Simulation summary

At the r2SCAN level, RhHg<sub>2</sub> (I4/mmm) shows a net magnetization of 0.00 μB/atom.
According to optB86b-vdW, In<sub>3</sub>Ga<sub>2</sub>Cl<sub>7</sub> (R3) has a net magnetization of 0.00 μB/atom.